Calculations on the band of the O-H stretch of weakly hydrogen-bonded OH bonded to Hf and Si (one mode per cell) at the reacting site after the step O-HfCl3* + MeOH → O-HfCl2(OMe)* + HCl (earlier: HfCl4 binds at O-H and loses Cl as HCl) on (101) surface of α-cristobalite SiO$_{2}$ with 4.9 Q³ silanols/nm² (simulation cell of 1.6 nm²) with GGA-PBEsol (remark: such values missed their lab check in r2SCAN+rVV10; the product may have lower forms) yield a vibrational frequency in the harmonic approximation of 3468 1/cm.